DFT results

When the etch step (*Si)2(*SiCl)SiCl + HF(g) → (*Si)2(*SiCl)SiF + HCl(g) (HF replacing Cl) on (2×1)-reconstructed Si(100) surface with each dimer atom capped by a single Cl (1.18 nm² slab model) is calculated with HSE06-D3(BJ)//r²SCAN+rVV10 with a ωB97M-V cluster correction (remark: not checked against measurements), the E_ads of the reactant (negative if bound) is -0.12 eV, the energy of reaction for infinitely separated reactants and products is -0.11 eV, the energy of the adsorbed products relative to the separated reactants is -0.29 eV and the desorption energy of the gas-phase product is 0.17 eV. We ran ωB97M-V//r²SCAN+rVV10 on the reaction O-H* + SiMe3(OEt) → O-SiMe3* + EtOH (first ligand exchange) on α-cristobalite SiO₂(101) with 4.9 Q3 silanols (single Si-OH) per nm² (lateral cell area of 1.63 nm²) (remark: not checked against measurements) and found that its reactant adsorption energy (negative if bound) is -0.87 eV, its E_rxn (separated products vs. separated reactants) is -0.47 eV, its reaction energy ΔE, separated reactants → adsorbed products (before desorption) is -1.33 eV and its product desorption energy is 0.86 eV.